Computed values

PBEsol ΔSCF on r²SCAN+rVV10 geometries predicts that a Si atom (bonded to 4 Br, and to O of the surface) of intact adsorbed SiBr4 on amorphous Al2O3 with 7.2 OH groups/nm² (coverage 0.90 × 10¹⁴ cm⁻²) (remark: not checked against measurements; one small patch, and a learned potential made the glass; the surface is metastable, as it has a lower form; at best metastable, as a reacted form is lower) has a silicon 2p3/2 core-electron binding energy shift (ΔCEBE) from Si bonded to 4 Br in gaseous SiBr4 of -1.52 eV. DD-r²SCAN predicts that the vacancy–Li complex (V_O–Li_Zn) in InGaZnO4 [P2/m, monoclinic] (ordered cation arrangement, most stable geometry at each charge q) (remark: not checked against measurements) has a P_min (q = +1, EF at VBM), lowest principal value of the elastic dipole tensor Pij (P > 0 for expansion) of -3.7 eV, a second-largest principal value of the elastic dipole tensor Pij at q = +1 with the Fermi level at the valence band edge (positive sign for expansion) of -0.7 eV and a maximum principal elastic dipole, charge +1, EF − E_VBM = 0 (positive for expansion) of 1.0 eV. transition-state theory on r²SCAN+rVV10 predicts that the reaction [CH2O]* + Hf(MeCp)2Me(OMe) → Me* + [CH2O]Hf(MeCp)2(OMe)* (Hf(MeCp)2Me(OMe) = methoxo(methyl)bis(methylcyclopentadienyl)hafnium) at a full inhibitor layer of trimethoxy(propyl)silane (bound by Si(nPr)(OMe)3 → SiC5H13O2* + CH2O* + ½ H2; 2.0 per nm²) on pristine W(110) (1.48 nm² slab cell, gas phase at 10 Pa) (remark: not checked against measurements; from a constrained structure, not a true saddle; the product can fall back, so it assumes a further step that takes 1 s; with estimated vibrations) has a log10 of the site-normalised net rate (s⁻¹) at 150 °C, parallel reactions not considered of -14.0, a log10 of the site-normalised net rate (s⁻¹) at 250 °C, parallel reactions not considered of -14.6 and a log10 of the site-normalised net rate (s⁻¹) at 350 °C, parallel reactions not considered of -15.0. DD-PBE0 on HSE06 geometries gives C on Si's site next to interstitial O in alpha-quartz SiO2 [P3221] (charge -1, spin 1/2, about C1 symmetry, nucleus: C with 4 O at 1.32 to 1.42 Å, part of the defect, 2.77 Å from the atom with the most spin) (remark: this charge is never the stable one) an A_iso(¹³C) of -5.26 MHz, an anisotropic ¹³C HFC A_aniso (A∥ = A_iso + 2A_aniso) of 1.03 MHz and a net unpaired spin inside the atomic Voronoi polyhedron of -0.003 electrons. LAK ΔSCF on r²SCAN geometries gives an O atom (neighbours Ga at 1.86 Å (which has 3 O), In at 2.09 Å (5 O), In at 2.43 Å (6 O); 2.89 Å from the defect) at interstitial H (charge -1; as H on metal; nearest metals Ga at 1.5 Å, Ga at 3.0 Å, In at 3.0 Å, Ga at 3.1 Å and Ga at 3.2 Å) in amorphous ternary oxide containing indium and gallium in a mole ratio of 3 to 1 (remark: not checked against measurements; a learned potential made the glass; usually not the lowest form at this charge; without the cell's charged background, about 0.2 eV higher per unit of positive charge) a XPS chemical shift ΔEb of the O 1s level relative to its mean in the defect-free film of -0.54 eV. PBEsol ΔSCF on r²SCAN+rVV10 geometries predicts that a C atom (bonded to H and 2 C, and to Si of the surface; one of 2 alike) of intact adsorbed pyrrole on Si(100)-p(2×2) (clean, buckled dimers) (coverage 0.85 × 10¹⁴ cm⁻²) has a C 1s core-level binding energy (CLBE, from the surface's pre-adsorption vacuum level, aligned to one measured peak) of 289.22 eV. DFT-PBEsol gives the Σ17 (223)[1-10] symmetric tilt grain boundary in fcc Al (remark: the same calculation in r2SCAN missed its lab check) an EGB of 0.440 J m⁻². DFT-HSE06 gives interstitial H near the interface of amorphous Al2O3 on amorphous InGaZn4O7 (3.9 Å into the amorphous InGaZn4O7 from interface 2, bonded to 1 O at charge +1, bonded to 1 In + 1 Zn at charge -1) (remark: one site in one model; one charge is only metastable; includes a wider rearrangement of the stack; its depth differs with its charge; this method missed its lab check; includes rebonding) a configuration coordinate displacement ΔQ for the +1/0 transition of 13.0 amu^½ Å. r²SCAN+rVV10 predicts that a shorted capacitor of tetragonal (P4mm) KNbO3 (001) between Pd(001) electrodes (17 cation planes thick, ending in NbO2, fcc Pd strained to fit the film, abrupt single-domain model) (remark: the same calculation in HSE06 missed its lab check; sensitive to the k-mesh; carriers spilled into the film in r2SCAN+rVV10, so barriers and fields reflect a pinned band edge, not the interface) has an EC − EF at the interface that the polarisation points away from of -0.05 eV, a Φn (P pointing toward the interface) of -0.44 eV, a Schottky barrier for holes ΦBp (P away from the contact) of 2.03 eV and a p-type Schottky barrier with polarisation pointing towards the interface of 2.42 eV. r²SCAN+rVV10 predicts that a stack of α-In2Se3-type Ga2Se3 (fourfold side up), α-In2Se3-type Ga2Se3 (fourfold side down) and α-In2Se3-type Ga2Se3 (fourfold side up) (bottom to top) in AcBbA BcCaB CbAaC stacking (site order: bottom to top, uppercase = anion) (remark: not checked against measurements) has a van der Waals gap between the facing atomic planes of layers 1 and 2 from the bottom of 3.289 Å and a van der Waals gap between the facing atomic planes of layers 2 and 3 from the bottom of 3.212 Å. LC-ωPBE-D3(BJ)/SMD//B3LYP-D4 gives the aqueous cleavage of the Ga-O bond of Ga(OH)2(H2O)-OZn(OH)(H2O)2 (a cluster model of an oxide of In, Ga, Zn or Sn, such as IGZO or ITO) by HF2⁻ (3 additional explicit water molecules, 1 M etchant, pathway in which the metal first binds the incoming group) (remark: this method missed its lab check; the metal has fewer neighbors than in many solids, so may react far more easily than its film; the metal may hold too few waters; ωB97M-V's barriers on metals are below measured ones; forms with a further bridge, which can be much lower, were left out) a ΔG‡ at 25 °C (maximum rise in G from the reactants or any prior on- or off-path minimum) of 24.7 kJ/mol and a common logarithm of the transition-state theory (TST) rate per bond per second in 1 molar etchant at 25 °C of 8.5. ωB97M-V//ωB97X-D3(BJ) gives gaseous Ta(tBu)F4 (name: (tert-butyl)tetrafluorotantalum) a Ta 5d character of the excess-electron orbital in the relaxed anion of 68 %, a F 2p character of the excess-electron orbital in the relaxed anion of 11 %, a Ta 6s character of the excess-electron orbital in the relaxed anion of 10 %, a residual weight of the relaxed anion's extra-electron orbital after projecting out the occupied free-atom shells of 5 % and a root-mean-square orbital radius r_rms of the excess electron (relaxed anion) of 1.6 Å. r²SCAN with HSE06 band edges gives Ge replacing Zn in ZnO (under the most favourable growth conditions for the dopant, Δμ_Ge = 0 eV and Δμ_Zn = -0.42 eV relative to the elemental phases) (remark: not checked against measurements) a formation energy at the VBM for charge state +2 of -4.08 eV and a defect formation energy with EF halfway between the VBM and CBM of -1.54 eV. PBEsol + Boltzmann transport with a constant mean free path gives CrB-type WB (relaxed using the r2SCAN functional, c the shortest axis and b the longest) (remark: the same calculation in r2SCAN missed its lab check) a Hall carrier concentration nH at 295 K (from the magnitude of the mean RH) of 6.45 ×10²² cm⁻³ and a 295 K Hall mobility per nm of MFP of 1.38 cm²/Vs. rev-vdW-DF2//r²SCAN+rVV10 gives the reaction H(surface) + 1/2 Cl2(g) → Cl(surface) + 1/2 H2(g) on Si0.5Ge0.5(100)-2×1 with one H per dimer atom, post-replacement of 3.3 H/nm² with Cl (in-plane supercell area: 1.23 nm2) (remark: r2SCAN+rVV10 missed its lab check on metals; one random arrangement of the alloy) a mean differential reaction energy over the range from zero to this coverage of -1.71 eV. binary-encounter-Bethe (BEB) theory on Hartree-Fock orbitals with an ωB97M-V threshold gives gaseous CoCl2(NH2) (name: amidodichlorocobalt) (remark: not checked against measurements; Hartree-Fock's electronic state may differ from DFT's) a peak total electron-impact ionisation cross-section of 11.0 Å² and a peak position of the electron-impact ionization cross section of 77 eV.